Calculated properties

crystal; symmetry; case; functional; result
tetragonal LiLa₂CuO₂Se₂; P-4m2, No. 115; -; DFT (PBEsol); "lowest zone-center optical phonon frequency (negative if imaginary) 69.30 cm-1; ε∞ (isotropic average) 7.084; directionally averaged long-wavelength refractive index 2.662; refractive index difference ne − no -0.146"
trigonal NbGaF₆; P312, No. 149; -0.8% (0001) biaxial strain; DFT (PBEsol); "density ρ 3.109 g/cm3; mean distance to the closest neighbouring atom 1.991 Å; minimum first-shell distance around F 1.906 Å; longest F–neighbour distance in the first coordination sphere 1.906 Å; out-of-plane strain ε⊥ for the (0001) orientation 0.787 %"
trigonal ZnHfN₂; P3m1, No. 156; -; DFT (PBEsol); ΔEf -1.13 eV per atom
CdWN2; P63mc; on the lattice of ZnWN2; r2SCAN meta-GGA; electronic DOS in a window of about ±0.2 eV centered on the Fermi energy 0.046 states/eV per atom
TiSiC2; P-4m2; -1.5% uniaxial strain along [110], other dimensions held; DFT-LDA; theoretical band gap Eg 0.26 eV
tetragonal AgZrPd₂; P4/mmm, No. 123; -; DFT (PBEsol); "electronic DOS in a window of about ±0.2 eV centered on the Fermi energy 0.362 states/eV per atom; Fermi velocity averaged over the Fermi surface 5.516 10⁵ m/s; Hill shear modulus 50.92 GPa; VRH Young's modulus 138.2 GPa; C11 198.9 GPa; C12 172.0 GPa"
rhombohedral ZrTe₂ (zirconium(IV) telluride); R-3m, No. 166; at a pressure of 1.5 GPa; DFT-LDA; lowest zone-center optical phonon frequency (negative if imaginary) 102.6 cm-1
tetragonal Fe₃SnAl₂; P4/mmm, No. 123; with the lattice vectors of Fe₃GaAl₂; DFT (PBEsol); lowest zone-center optical phonon frequency (negative if imaginary) 155.1 cm-1